Calculated properties

We ran DFT (r2SCAN) on W(Zn) in ilmenite zinc metastannate (1-in-8 replacement) (remark: doubtful: the result may have an error that comes from the set-up or the analysis) and found that its largest spin moment on one atom is 1.074 μB. We ran DFT (r2SCAN) on orthorhombic CaMg4Rh (space group Pmma) and found that its lattice constant a is 8.684 Å, its lattice constant b is 4.214 Å and its lattice constant c is 7.545 Å. When P(S) (site 3 of 3) in monoclinic Ta2WS5Se (space group Cm) (1-in-20 replacement) is calculated with optB88-vdW, the density of states within about 0.4 eV of the Fermi level is 0.554 states/eV per atom. When the (11-20) surface plane of rhombohedral PtAu3 (space group R-3m) (7.1 Å thick) is calculated with r2SCAN+SOC, the work function is 5.03 eV. When Ge(Si) (next to 2 Pd, 2 Si and 4 Ti) in monoclinic ZrTi2PdSi4 (space group Pm) (12.5% Ge substitution) is calculated with DFT (LDA), the density of states within about 0.4 eV of the Fermi level is 0.522 states/eV per atom. When the (11-20) surface plane of rhombohedral RuIrNi2Al4 (space group R-3m) (4.1 Å thick) is calculated with DFT (r2SCAN), the mean distance to the nearest neighbour is 2.503 Å, the distance between the film's outermost nuclei is 2.163 Å and the shortest distance between two atoms is 2.496 Å. When a two-dimensional (2D) nanosheet of monoclinic HgTeSe2 (space group C2/m) (1L nanosheet) is calculated with HSEsol, the electron affinity is 3.72 eV. We ran BEEF-vdW on Ca(Ag) in L12 Pt3Ag (1-in-8 replacement) and found that its density of states within about 0.4 eV of the Fermi level is 0.865 states/eV per atom. We ran hybrid DFT (HSE06) on the (100) surface plane of α-NbPt3 (4.6 Å thick) and found that its work function is 5.37 eV. We ran DFT (r2SCAN) on a neutral Sn vacancy in IrPdZnSn (space group I-4m2) (32-atom cell) and found that its mean outward shift of the defect site's first shell of neighbours is -0.074 Å and its largest shift of a host atom is 0.218 Å. When the (10-10) surface plane of trigonal Pd2NiTe6 (space group P-31m) (6.0 Å thick) is calculated with DFT-PBEsol, the work function is 4.78 eV. We ran r2SCAN+D3(BJ)-ATM on the (100) surface of HfGeO4 (space group P4/nbm) (5.1 Å film) and found that its calculated smallest direct gap is 4.407 eV. When a two-dimensional (2D) nanosheet of monoclinic Ca2HgBr6 (space group C2/m) (1L nanosheet) is calculated with r2SCAN+D3(BJ)-ATM, the electron effective mass is 0.86 electron masses. When Cr(i) (q = 0) in trigonal CrCdO6I (space group P312) (27-site supercell, all Δμ = 0 relative to the elemental phases) is calculated with r2SCAN+rVV10 (remark: not the ground state), the formation energy is -1.42 eV. We ran hybrid DFT (HSE06) on Sb(Te) in tetragonal MnZn3Te4 (space group P-42m) (1-in-16 replacement) (remark: doubtful) and found that its net spin moment of the cell is 1 μB. We ran DFT (r2SCAN) on Pb(Ag) (site 3 of 4) in triclinic Pt3Ag2 (space group P1) (1-in-12 replacement) and found that its substitution energy is -0.25 eV. We ran HISS on the (11-20) surface plane of trigonal YScAu2Ga2 (space group P-3m1) (8.8 Å thick) and found that its work function is 4.32 eV. When a neutral Sc-on-In antisite (site 1 of 2) in ScIn2AlN4 (space group P2/m) (32-atom cell) is calculated with mBEEF, the calculated widest gap near the Fermi level is 1.750 eV and the calculated gap between filled and empty levels is 1.750 eV. When V(Ta) (q = 0) in tetragonal Rb2TaSCl5 (space group I4mm) (supercell of 36 atoms) is calculated with DFT-PBEsol, the net spin moment of the cell is 1 μB and the largest spin moment on one atom is 0.399 μB. When Hf(Ta) in hexagonal Ta2V3Rh (space group P63/mmc) (1-in-12 replacement) is calculated with DFT-PBEsol, the substitution energy is -0.13 eV. When a neutral Pt-on-Ni antisite in Pt2NiCu5 (space group Pbam) (32-atom cell, from the pure elements) is calculated with hybrid DFT (HSE06) (remark: doubtful: it includes the strain energy of another functional's geometry), the formation energy is -0.26 eV. When Sn(Si) (q = 0) (site 5 of 5) in triclinic ordered Sn0.5Si2.5Ge2C (space group P1) (supercell of 24 atoms) is calculated with DFT (LDA) (remark: doubtful: the cells may differ in a second way, such as a distortion that only some of them made, so their differences needn't come from the stated change), the density of states within about 0.4 eV of the Fermi level is 0.225 states/eV per atom. We ran DFT (LDA) on a neutral Ga-on-Sn antisite in CuGaSnSe4 (space group I-4) (35-atom cell, from the pure elements) (remark: doubtful: it includes the strain energy of another functional's geometry) and found that its formation energy is -0.04 eV. We ran DFT (r2SCAN) on Ge(O) in tetragonal CuO (cupric oxide) (space group P42/mmc) (25% Ge substitution) and found that its lattice constant a is 3.220 Å, its lattice constant c is 5.028 Å, its mean distance from the doped site to its 4 nearest neighbours is 2.242 Å and its change in volume per atom is 21.43 %.